Computed values

monolayer Ga2Se2Te in the α-In2Se3 structure with atomic sequence Se–Ga–Te–Ga–Se from bottom to top, polar initial geometry, 4-coordinated metal lower and 6-coordinated metal upper, then relaxed by r2SCAN+rVV10 (remark: not checked against measurements; rough, as the gap is nearly or fully closed; the polar form is unstable; another form is lower than the polar one) → r(Ga–Se) at the 4-coordinate Ga site 2.49 Å, r(Ga–Te) at the 4-coordinate Ga site 2.54 Å, r(Ga–Se) at the 6-coordinate Ga site 2.54 Å, r(Ga–Te) at the 6-coordinate Ga site 2.85 Å